Within r2SCAN+rVV10, Cs2Na3Cl5 (Immm) is found to have an electron density-of-states effective mass of 0.58 m0, an effective density of states in the conduction band at 300 K of 1.1e+19 cm⁻³, an energy offset of the second conduction band from the first of 1.20 eV, an effective mass of holes of 11 m0, a m_h* (DOS) of 18 m0 and a valence band effective density of states N_v at 300 K of 1.9e+21 cm⁻³.
europium copper scandium sulfide (EuCuScS3) (P2_1/m, no. 11) was studied in r2SCAN meta-GGA, where its nearest-neighbour bond length d(Cu–S) equals 2.29 Å, its nearest-neighbour bond length d(Sc–S) equals 2.58 Å and its nearest-neighbour bond length d(Eu–S) equals 2.92 Å.
C24H20Br2N2O4 (P-1, no. 2) was studied in r2SCAN+rVV10 shifted to the HSE06 gap, where its n(589 nm) at 32° from c equals 1.69, its refractive index at 589 nm in a direction 37° from the b axis equals 1.78 and its refractive index n at 46° from [100] (λ = 589 nm) equals 1.95.
Within r2SCAN meta-GGA, YRh4CuGa2 intermetallic (P4/mmm, no. 123) is found to have a mean Bader charge on yttrium atoms of 1.61 e, a mean Bader charge on rhodium atoms of -0.65 e, a mean Bader charge on copper atoms of 0.20 e and a mean Bader charge on gallium atoms of 0.40 e.
Rb3LaSc2Se6 (C2/m) was studied in r2SCAN+rVV10, where its energy offset between the first and second valence bands equals 0.00 eV.
Within r2SCAN meta-GGA, BiPtTeO6 (P-31c, no. 163) (remark: metallic, and in good metals electrons carry most of the heat) is found to have a B/G of 2.72, a longitudinal acoustic velocity of 4.96 km/s, a transverse sound velocity of 2.46 km/s, a mean sound speed of 2.76 km/s, a Debye temperature of 343 K and a glass limit of κ_lat of 0.96 W m-1 K-1.
Within r2SCAN+rVV10 shifted to the HSE06 gap, Y7FeI12 (R-3) is found to have a calculated onset energy in excess of the band gap E_g of 0.18 eV, a photon energy hν at the 10 per micron onset of direct absorption of 2.35 eV, an optical absorption coefficient for vertical transitions at a wavelength of 589 nm of 4.5 per μm and a photovoltaic efficiency limit of a 0.5 μm film from direct optical transitions of 10.3 %.
Within r2SCAN+U, CrZrSbO6 (P4_2nm, no. 102) is found to have an unsigned quadrupole coupling constant (QCC) of Zr of 30.9 MHz, a Zr NQR frequency ν_NQR (highest line) of 8.89 MHz, an electric field gradient V_zz at Sb of -4.63 ×10²¹ V/m², an asymmetry parameter of the electric field gradient at Sb of 0.08, an unsigned quadrupole coupling constant (QCC) of Sb of 60.8 MHz and a Sb NQR frequency ν_NQR (highest line) of 18.2 MHz.
Na2NiV2O4F6·2H2O (P2_1/c, no. 14) was studied in r2SCAN+U, where its C44 equals 33.5 GPa, its C55 equals 17.6 GPa, its C66 equals 32.2 GPa, its C15 equals 7.1 GPa, its C25 equals 1.1 GPa and its C35 equals 3.4 GPa.
Within r2SCAN meta-GGA, Ga3Sn intermetallic (Cmcm, no. 63) is found to have a resistivity × MFP, worst axis of 8.52 ×10⁻¹⁶ Ω m².
SrRh2P4 (I4/mmm) was studied in r2SCAN meta-GGA (remark: metallic, and in good metals electrons carry most of the heat), where its B/G equals 2.28, its longitudinal acoustic velocity equals 6.06 km/s, its transverse sound velocity equals 3.19 km/s, its mean sound speed equals 3.57 km/s, its Debye temperature equals 402 K and its glass limit of κ_lat equals 0.99 W m-1 K-1.
Within r2SCAN+rVV10, sodium lithium lead bromide (NaLiPbBr4) (Imma, no. 74) is found to have a nearest-neighbour bond length d(Li–Br) of 2.53 Å, a nearest-neighbour bond length d(Na–Br) of 2.93 Å and a nearest-neighbour bond length d(Pb–Br) of 3.00 Å.
Within r2SCAN meta-GGA, Y6PdAs2Se3 (C2/m, no. 12) is found to have an ε_1 at 633 nm of 1.6 and an imaginary part of the relative permittivity at 633 nm of 4.2.
Sr4Ag3Bi8 intermetallic (P-4m2, no. 115) was studied in r2SCAN+rVV10, where its plasma frequency equals 4.05 eV, its square root of the mean-square Fermi velocity equals 5.53 ×10⁵ m/s, its λ × ρ_0 equals 19.1 ×10⁻¹⁶ Ω m², its ω_p,min equals 2.08 eV, its maximum Drude plasma frequency equals 4.74 eV and its ρλ product along the best axis equals 14.7 ×10⁻¹⁶ Ω m².
VWFe4 intermetallic (P-3m1, no. 164) was studied in r2SCAN meta-GGA, where its saturation magnetisation μ_0M_s equals 1.11 T and its spin polarisation P(E_F) equals -30 %.
Within r2SCAN meta-GGA, lanthanum magnesium carbide (La6Mg23C) (Fm-3m, no. 225) is found to have an unscreened free-carrier plasma energy ħω_p of 1.85 eV, an energy of the lowest-lying plasmon of 10.81 eV, a localised surface plasmon Q factor (−ε_1/ε_2) for 633 nm light of 0.83, a fraction of incident sunlight absorbed by an opaque specimen of 30 %, a daylight transmittance of a 10 nm film of 24 % and an average imaginary part of the interband relative permittivity (800–2500 nm) of 59.